Formula  Space group  Theory  Bulk modulus [GPa]
Zn3SnSeTe3  P4/mmm  DFT-PBEsol  57
TaNi5  Cmmm  DFT-r2SCAN  234
rhombohedral AsCaISr  R3m  DFT-PBEsol  31
YMg3Pt4Sb4  P-43m  DFT-r2SCAN  105